Computed values

LaSeS (P21/c) by Boltzmann equation in the hybrid HSE06 (remark: k-mesh untested) → highest-to-lowest directional ratio of lattice thermal conductivity κ$_{l}$ at room temperature obtained by solving the BTE with HSE06 1.13, phonon thermal conductivity κ$_{ph}$ in the direction where it is lowest, from the Boltzmann equation with HSE06 at room temperature 2.00 W/(m·K), average lattice thermal conductivity at room temperature (HSE06) 2.14 W/(m·K)
Li2CuSb (Cmcm) by Boltzmann equation in the hybrid HSE06 (remark: without scattering by electrons; metallic, and in good metals electrons carry most of the heat; the lattice part leaves out scattering by electrons, so may be too high) → highest-to-lowest directional ratio of lattice thermal conductivity κ$_{l}$ at room temperature obtained by solving the BTE with HSE06 2.30, phonon thermal conductivity κ$_{ph}$ in the direction where it is lowest, from the Boltzmann equation with HSE06 at room temperature 1.89 W/(m·K), mean phonon thermal conductivity at room temperature from Boltzmann transport with the HSE06 hybrid functional 2.73 W/(m·K)
orthorhombic FeCrO$_{3}$ (Pna2$_{1}$) by Boltzmann equation in the hybrid HSE06 (remark: without scattering by spins) → highest-to-lowest directional ratio of lattice thermal conductivity κ$_{l}$ at room temperature obtained by solving the BTE with HSE06 1.82, phonon thermal conductivity κ$_{ph}$ in the direction where it is lowest, from the Boltzmann equation with HSE06 at room temperature 7.21 W/(m·K), average lattice thermal conductivity at room temperature (HSE06) 10.5 W/(m·K)
Sr3IrO6 (P21/c) by Boltzmann equation in the hybrid HSE06 (remark: without scattering by spins) → highest-to-lowest directional ratio of lattice thermal conductivity κ$_{l}$ at room temperature obtained by solving the BTE with HSE06 1.21, phonon thermal conductivity κ$_{ph}$ in the direction where it is lowest, from the Boltzmann equation with HSE06 at room temperature 1.76 W/(m·K), mean phonon thermal conductivity at room temperature from Boltzmann transport with the HSE06 hybrid functional 1.95 W/(m·K), isotropically averaged κ$_{ph}$ for 50 nm grains at room temperature at the HSE06 level 1.4 W/(m·K)
TiGe7O16 (P2/m) by Boltzmann equation in the hybrid HSE06 → highest-to-lowest directional ratio of lattice thermal conductivity κ$_{l}$ at room temperature obtained by solving the BTE with HSE06 2.05, HSE06 lattice thermal conductivity along the least conductive direction at room temperature 19.9 W/(m·K), mode-averaged relative phonon linewidth ⟨Γ/ω⟩ (HSE06 + BTE, 300 K) 1.21 %, mean phonon thermal conductivity at room temperature from Boltzmann transport with the HSE06 hybrid functional 28.12 W/(m·K)
Mg6SeS5 (C2/m) by Boltzmann equation in the hybrid HSE06 → highest-to-lowest directional ratio of lattice thermal conductivity κ$_{l}$ at room temperature obtained by solving the BTE with HSE06 1.16, HSE06 lattice thermal conductivity along the least conductive direction at room temperature 5.50 W/(m·K), mode-averaged relative phonon linewidth ⟨Γ/ω⟩ (HSE06 + BTE, 300 K) 1.96 %, mean phonon thermal conductivity at room temperature from Boltzmann transport with the HSE06 hybrid functional 5.83 W/(m·K)
joegoldsteinite (MnCr$_{2}$S$_{4}$) by Boltzmann equation in the hybrid HSE06 (remark: without scattering by spins) → highest-to-lowest directional ratio of lattice thermal conductivity κ$_{l}$ at room temperature obtained by solving the BTE with HSE06 1.00, phonon thermal conductivity κ$_{ph}$ in the direction where it is lowest, from the Boltzmann equation with HSE06 at room temperature 19.09 W/(m·K), average lattice thermal conductivity at room temperature (HSE06) 19.1 W/(m·K)